Computed values

Within PBEsol, Hf3TiN2 (Amm2) (+1.2% uniaxial strain along [001]) is found to have a d_max from N to its first coordination shell of 2.233 Å and a mean transverse strain ε_trans of -0.235 %.

Within PBEsol, γ-TaNO (under uniaxial strain of +0.8% in the [001] direction) is found to have a d_max from N to its first coordination shell of 2.203 Å and a mean transverse strain ε_trans of -0.257 %.

Within r2SCAN+rVV10, GaBN₂ (Pmm2) (P = 1.5 GPa) is found to have a d_max from N to its first coordination shell of 1.553 Å and a volume change of -3.528 %.

Within PBE, VNbN₂ (Pmma) (+1% isotropic strain within the (010) plane) is found to have a d_max from N to its first coordination shell of 2.177 Å and a relative change in the (010) interplanar spacing of -0.566 %.

Within PBE, ordered Ge₀.₅Si₂.₅N₄ (Pm) (under uniaxial strain of +3% in the [010] direction) is found to have a d_max from N to its first coordination shell of 1.849 Å and a mean transverse strain ε_trans of -0.552 %.

Nb₅C₂N₃ (Immm) (-2.4% isotropic strain within the (001) plane) was studied in PBE, where its d_max from N to its first coordination shell equals 2.282 Å and its relative change in the (001) interplanar spacing equals 2.474 %.

Within PBEsol, Zn3Al2Ge3N8 (Cmm2) (at 5 GPa) is found to have a d_max from N to its first coordination shell of 2.149 Å and a volume change of -2.699 %.

Ga₅N₂As₃ (Imm2) (P = 6 GPa) was studied in r2SCAN, where its d_max from N to its first coordination shell equals 2.076 Å and its volume change equals -5.520 %.

Within PBE+D3(BJ), GaB₃N₂P₂ (Imm2) (+1.6% isotropic strain within the (010) plane) is found to have a d_max from N to its first coordination shell of 1.684 Å and a relative change in the (010) interplanar spacing of -2.410 %.

Within r2SCAN, Ti₂Zr₃HfN₆ (Amm2) (-1.5% isotropic strain within the (001) plane) is found to have a d_max from N to its first coordination shell of 2.394 Å and a relative change in the (001) interplanar spacing of 0.785 %.

Within PBEsol, ordered In₀.₅Ga₀.₅N (Cm) (+2.4% isotropic strain within the (010) plane) is found to have a d_max from N to its first coordination shell of 2.224 Å and a relative change in the (010) interplanar spacing of -1.654 %.

ordered Hf₁.₅Zr₀.₅N (Amm2) (-1.5% isotropic strain within the (100) plane) was studied in PBE, where its d_max from N to its first coordination shell equals 2.277 Å and its relative change in the (100) interplanar spacing equals 0.834 %.

Within PBEsol, ZrHfCN (P2/m) (under uniaxial strain of -1.5% in the [001] direction) is found to have a d_max from N to its first coordination shell of 2.302 Å and a mean transverse strain ε_trans of 0.346 %.

Within PBE, GeSi₂N₄ (P2₁/m) (-0.5% isotropic strain within the (100) plane) is found to have a d_max from N to its first coordination shell of 1.865 Å and a relative change in the (100) interplanar spacing of 0.367 %.

Within PBEsol, NbWCN (Pmm2) is found to have a d_max from N to its first coordination shell of 2.242 Å.

Ta₃N₅ (Imm2) (-1.5% isotropic strain within the (001) plane) was studied in r2SCAN, where its d_max from N to its first coordination shell equals 2.313 Å and its relative change in the (001) interplanar spacing equals 0.690 %.

Al₂In₂N₃P (Pmm2) (+1.5% isotropic strain within the (001) plane) was studied in r2SCAN, where its d_max from N to its first coordination shell equals 2.198 Å and its relative change in the (001) interplanar spacing equals -2.078 %.

ordered Ta₀.₂Nb₀.₈N (Amm2) (-0.8% isotropic strain within the (001) plane) was studied in r2SCAN, where its d_max from N to its first coordination shell equals 2.247 Å and its relative change in the (001) interplanar spacing equals 0.487 %.

Within r2SCAN, ordered Al₀.₅Ga₀.₅B₂N₃ (Pm) (-3% isotropic strain within the (001) plane) is found to have a d_max from N to its first coordination shell of 1.641 Å and a relative change in the (001) interplanar spacing of 0.799 %.

Within PBE, Zr₇C₃N₄ (C2/m) (+1.6% isotropic strain within the (001) plane) is found to have a d_max from N to its first coordination shell of 2.384 Å and a relative change in the (001) interplanar spacing of -0.881 %.

Within r2SCAN, ScAl3N4 (Cm) (-1% biaxial strain in the (100) plane) is found to have a d_max from N to its first coordination shell of 2.123 Å and a relative change in the (100) interplanar spacing of 0.926 %.

In2Ga3Al3N8 (Pm) (-0.5% biaxial strain in the (001) plane) was studied in PBEsol, where its d_max from N to its first coordination shell equals 2.176 Å and its relative change in the (001) interplanar spacing equals 0.271 %.

Within r2SCAN, ScInN2 (Pmn21) is found to have a d_max from N to its first coordination shell of 2.177 Å.

AlInScN₃ (Cm) (-1.2% isotropic strain within the (001) plane) was studied in PBEsol, where its d_max from N to its first coordination shell equals 2.173 Å and its relative change in the (001) interplanar spacing equals 1.341 %.